crystal	symmetry	system	method	D(E) averaged from about 0.2 eV below to about 0.2 eV above EF [states/eV per atom]	mean Fermi velocity ⟨vF⟩ [10⁵ m/s]
HfMoN2	P-6m2, #187	-	PBEsol	0.610	2.972
TiWN	P3m1, #156	-1.5% [0001] uniaxial strain	revPBE	0.403	5.283